DFT results

Q: What does HSE06 give for V_O near the interfaces of a HfO2/SiO2 bilayer on Si(110) (interface 1: SiO2 on upper Si(110) face, distance into amorphous SiO2: 1.2 Å, nearest neighbors of site: 2 Si) (remark: one site in one model; the defect moves or rebonds away from this site; not converged with the cell's size; this method missed its lab check)?
A: The effective correlation energy U (negative for negative-U behavior), charge state +1 is -1.26 eV and the effective correlation energy U (negative for negative-U behavior), charge state 0 is 2.66 eV.

Q: What does PBEsol give for a 2-atom Sn cluster on bare RuO2(110) (lowest heaped or upright form) (remark: the slab's magnetism may be an artefact)?
A: The closest Sn···Sn contact within the cluster is 2.78 Å, the shortest distance to a surface O atom is 2.04 Å, the cluster net charge from Bader analysis is 1.16 e, the μ_spin(cluster), Hirshfeld is 1.7 μ_B and the adhesion energy from a single-point free-cluster reference at the supported geometry (positive if bound) is 2.17 eV.

Task: estimate the collision-limit rate theory on PBE0-D3(BJ)//ωB97X-D3(BJ) result for the gas-phase protonolysis NiCl2 + CH3CH(CH3)OH → Ni(CH3CH(CH3)O)Cl + HCl (remark: the same calculation in ωB97M-V missed its lab check on rates; no saddle was found, and the real rate may be far lower).
Answer: upper bound on log10(k∞/cm³ molecule⁻¹ s⁻¹) at 100 °C -16.4, upper bound on log10(k∞/cm³ molecule⁻¹ s⁻¹) at 200 °C -14.9, upper bound on log10(k∞/cm³ molecule⁻¹ s⁻¹) at 300 °C -13.9 and upper bound on log10(k∞/cm³ molecule⁻¹ s⁻¹) at 400 °C -13.2

Q: What does RPBE//r2SCAN+rVV10 give for the etch step (*N)3Si(OH) + H2O(g) → (*N)2Si(OH)2 + *NH (H2O breaking the Si-N back bond) on amorphous Si3N4 with 4.3 NH2 and 4.3 NH per nm² (at the Si that starts bonded to O at 1.65, N at 1.73, N at 1.78 and N at 1.79 Å, whose 1.79 Å bond breaks, 1.16 nm² cell) (remark: not checked against measurements; one patch of a glass that a learned potential made; one site of one small amorphous model; the surface is metastable, as it has a lower form)?
A: The initial-state adsorption energy Ead (negative for binding) is -0.32 eV.

Task: estimate the r2SCAN result for an oxygen atom occupying a nitrogen lattice site (O_N) in aluminum nitride (AlN) (spin magnetic moments of 1 and 0 μB in charge states 0 and -1, respectively) (remark: one charge is never the lowest (negative U)).
Answer: configuration coordinate displacement ΔQ for the 0/-1 transition 3.89 amu^½ Å and largest shift in atomic position between the relaxed 0 and -1 charge states 0.75 Å

Q: What does PBEsol with a finer k-mesh on r2SCAN+rVV10 geometries give for a shorted capacitor of polar (Pca21) Hf0.5Zr0.5O2 (001) between N-ended TiN(111) electrodes (8 cation planes thick, ordered alloy, rock-salt TiN strained to fit the film, abrupt single-domain model, polarization counted from cubic fluorite, with 1/2 O added and 1/2 H added for each outermost cation at its top interface, polarized toward the top interface) (remark: not checked against measurements; an electrode reconstructed; an electrode reconstructed in the reference capacitor; includes any change in the interface's reconstruction)?
A: The ΔE (stoichiometric to hydroxylated interface, O2 and H2 references, 0 K, uncorrected) is -2.93 eV per OH added.

Task: estimate the rev-vdW-DF2 result for the band of the Si-O stretch of O bonded to Hf and Si (mixed with the Hf-O stretch of O bonded to Hf and Si; one mode per cell) at the reacting site after the step O-Hf(OMe)3* + H2O → O-Hf(OH)(OMe)2* + MeOH (earlier: Hf(OMe)4 monomer binds at O-H and loses OMe as MeOH) on α-cristobalite SiO2(101) with 4.9 single silanols per nm² (1.6 nm² cell) (remark: such values missed their lab check in r2SCAN+rVV10; the product may have lower forms).
Answer: ω_harm 1009 1/cm

Task: estimate the r2SCAN+rVV10//rev-vdW-DF2 result for RuCl4 adsorbed on Ru(0001) with a precoverage of 4.9 C2H5 nm⁻² (lateral cell area: 1.02 nm²) (remark: the same calculation in rev-vdW-DF2 missed its lab check on clean surfaces; the layer rearranges into a higher form than its reference, and a lower one may exist; it may split as it lands; the layer has a lower arrangement that the search missed; the search may have missed a lower arrangement of the layer; may be bound too weakly, as this method favours another spin).
Answer: ΔΔE_ads vs. clean surface (positive = weaker binding) 1.97 eV